{"compound": "HN(CH3)2 adsorbed on Si-terminated Mo3Si(110)", "method": "detailed balance with unit sticking on rev-vdW-DF2", "remark": "this method missed its lab check on binding energies", "log10 of the thermal desorption rate constant k_des in s⁻¹ at 200 °C": 5.3, "log10 of the thermal desorption rate constant k_des in s⁻¹ at 300 °C": 7.4, "log10 of the thermal desorption rate constant k_des in s⁻¹ at 400 °C": 8.8}
{"compound": "N2H4 adsorbed on the Ru(0001) surface", "method": "detailed balance with unit sticking on RPBE//rev-vdW-DF2", "remark": "the same calculation in rev-vdW-DF2 missed its lab check on binding energies", "log10 of the thermal desorption rate constant k_des in s⁻¹ at 200 °C": 9.5, "log10 of the thermal desorption rate constant k_des in s⁻¹ at 300 °C": 10.8, "log10 of the thermal desorption rate constant k_des in s⁻¹ at 400 °C": 11.7}
{"compound": "CH3Cl on the Al/Ir-terminated (110) surface of IrAl", "method": "detailed balance with unit sticking on r²SCAN+rVV10//rev-vdW-DF2", "remark": "the same calculation in rev-vdW-DF2 missed its lab check on binding energies", "log10 of the thermal desorption rate constant k_des in s⁻¹ at 200 °C": 9.7, "log10 of the thermal desorption rate constant k_des in s⁻¹ at 300 °C": 10.6, "log10 of the thermal desorption rate constant k_des in s⁻¹ at 400 °C": 11.2}
{"compound": "atomic I adsorbed on Co(0001)", "method": "detailed balance with unit sticking on r²SCAN+rVV10//rev-vdW-DF2", "remark": "the same calculation in rev-vdW-DF2 missed its lab check on binding energies", "log10 of the thermal desorption rate constant k_des in s⁻¹ at 200 °C": -22.1, "log10 of the thermal desorption rate constant k_des in s⁻¹ at 300 °C": -15.8, "log10 of the thermal desorption rate constant k_des in s⁻¹ at 400 °C": -11.4}
{"compound": "MoF3 adsorbed on Si-terminated Mo5Si3(110)", "method": "detailed balance with unit sticking on rev-vdW-DF2", "remark": "this method missed its lab check on binding energies", "log10 of the thermal desorption rate constant k_des in s⁻¹ at 200 °C": -16.8, "log10 of the thermal desorption rate constant k_des in s⁻¹ at 300 °C": -10.7, "log10 of the thermal desorption rate constant k_des in s⁻¹ at 400 °C": -6.4}
{"compound": "Ti(N(CH3)2)3Cp adsorbed on Si-terminated C49-TiSi2(021) (axes a < c < b)", "method": "detailed balance with unit sticking on optB88-vdW//rev-vdW-DF2", "remark": "the same calculation in rev-vdW-DF2 missed its lab check on binding energies", "log10 of the thermal desorption rate constant k_des in s⁻¹ at 200 °C": 7.4, "log10 of the thermal desorption rate constant k_des in s⁻¹ at 300 °C": 9.7, "log10 of the thermal desorption rate constant k_des in s⁻¹ at 400 °C": 11.2}
{"compound": "CH2NH on the Al/Co-terminated (110) surface of CoAl", "method": "detailed balance with unit sticking on r²SCAN+rVV10//rev-vdW-DF2", "remark": "the same calculation in rev-vdW-DF2 missed its lab check on binding energies; the slab's lower magnetic state isn't used", "log10 of the thermal desorption rate constant k_des in s⁻¹ at 200 °C": -7.0, "log10 of the thermal desorption rate constant k_des in s⁻¹ at 300 °C": -2.6, "log10 of the thermal desorption rate constant k_des in s⁻¹ at 400 °C": 0.4}
{"compound": "BH2N(CH3)2 adsorbed on the Mo(321) surface", "method": "detailed balance with unit sticking on r²SCAN+rVV10//rev-vdW-DF2", "remark": "the same calculation in rev-vdW-DF2 missed its lab check on binding energies", "log10 of the thermal desorption rate constant k_des in s⁻¹ at 200 °C": -10.3, "log10 of the thermal desorption rate constant k_des in s⁻¹ at 300 °C": -5.4, "log10 of the thermal desorption rate constant k_des in s⁻¹ at 400 °C": -2.0}
{"compound": "adsorbed MoOBr2 on Si-terminated tetragonal MoSi2(112)", "method": "detailed balance with unit sticking on optB88-vdW//rev-vdW-DF2", "remark": "the same calculation in rev-vdW-DF2 missed its lab check on binding energies; some starts fell apart, so it may be short-lived", "log10 of the thermal desorption rate constant k_des in s⁻¹ at 200 °C": -24.6, "log10 of the thermal desorption rate constant k_des in s⁻¹ at 300 °C": -17.0, "log10 of the thermal desorption rate constant k_des in s⁻¹ at 400 °C": -11.7}
{"compound": "NHNH adsorbed on the Ir(211) surface", "method": "detailed balance with unit sticking on RPBE//rev-vdW-DF2", "remark": "the same calculation in rev-vdW-DF2 missed its lab check on binding energies", "log10 of the thermal desorption rate constant k_des in s⁻¹ at 200 °C": -6.6, "log10 of the thermal desorption rate constant k_des in s⁻¹ at 300 °C": -2.5, "log10 of the thermal desorption rate constant k_des in s⁻¹ at 400 °C": 0.4}
{"compound": "SiH4 on the Ni/Si-terminated (111) surface of NiSi", "method": "detailed balance with unit sticking on optB88-vdW//rev-vdW-DF2", "remark": "the same calculation in rev-vdW-DF2 missed its lab check on binding energies", "log10 of the thermal desorption rate constant k_des in s⁻¹ at 200 °C": 10.9, "log10 of the thermal desorption rate constant k_des in s⁻¹ at 300 °C": 11.3, "log10 of the thermal desorption rate constant k_des in s⁻¹ at 400 °C": 11.5}
{"compound": "CH3Cl on the Al/Rh-terminated (110) surface of RhAl", "method": "detailed balance with unit sticking on r²SCAN+rVV10//rev-vdW-DF2", "remark": "the same calculation in rev-vdW-DF2 missed its lab check on binding energies", "log10 of the thermal desorption rate constant k_des in s⁻¹ at 200 °C": 9.3, "log10 of the thermal desorption rate constant k_des in s⁻¹ at 300 °C": 10.2, "log10 of the thermal desorption rate constant k_des in s⁻¹ at 400 °C": 10.8}